First-principles data

- rock-salt PbSe (Fm-3m), interstitial hydrogen atom (H_i): HSE06 hybrid DFT minimum H–Se interatomic distance in charge state +1 1.50 Å, minimum H–Pb interatomic distance in charge state -1 2.21 Å